Crystal  Method  Remark  Insulator density [g cm⁻³]  Relative permittivity of the insulating film at optical frequencies
MgxCa1−xO (x = 0.9)/4H-SiC heterojunction  r²SCAN  a learned potential made the glass  2.882  2.936
Ta0.7Hf0.3O2.35/GaN heterojunction  r²SCAN  a learned potential made the glass  7.261  3.925